Computed values

According to DFT-r2SCAN, a Zn atom (with a share of the trapped electrons; neighbours O at 1.98, 1.98 and 2.16 Å; nearest metal Zn at 2.51 Å; 1.51 Å from the defect) at an O vacancy (charge 0; the missing O was bonded to 1 In and 3 Zn; nearest metals Zn at 1.5 Å, Zn at 1.6 Å, Zn at 1.6 Å, In at 2.4 Å and Zn at 3.6 Å) in amorphous InGaZnO_x (In/Ga/Zn molar ratio 1/1/4) (remark: not checked against measurements; a learned potential made the glass; with the core hole its sign may differ) has an initial-state Zn 1s binding-energy shift (relative to its element's mean in the defect-free film) of 1.16 eV and an initial-state Zn 1s binding-energy shift (relative to the same atom without the defect) of 0.97 eV.